First-principles data

When PbCdSn2S4 (space group P2/m) is calculated with MACE-MPA-0 (machine-learned potential), the G$_{Hill}$ is 20.16 GPa, the Young's modulus (Voigt–Reuss–Hill average) is 54.08 GPa, the isotropic Poisson ratio (VRH) is 0.342, the polycrystalline P-wave velocity is 3.795 km/s, the transverse acoustic velocity v$_T$ in polycrystalline form is 1.861 km/s and the Debye temperature from elastic constants is 214.4 K.
We ran DFT-PBEsol on CoMoPt$_2$ (space group Cmcm) and found that its V/N is 14 Å^3/atom.